{"compound": "beta-dinickel diphosphate", "method": "r2SCAN meta-GGA", "average of the 6 shortest interatomic distances from the Ni site [Å]": 2.091}
{"compound": "monoclinic NiVO4", "space_group": "#13", "method": "r2SCAN meta-GGA", "average of the 6 shortest interatomic distances from the Ni site [Å]": 1.925}
{"compound": "NiWO4", "space_group": "P2/c", "method": "r2SCAN meta-GGA", "average of the 6 shortest interatomic distances from the Ni site [Å]": 2.047}
{"compound": "monoclinic NiTi2Te4", "space_group": "#12", "method": "r2SCAN meta-GGA", "average of the 6 shortest interatomic distances from the Ni site [Å]": 2.675}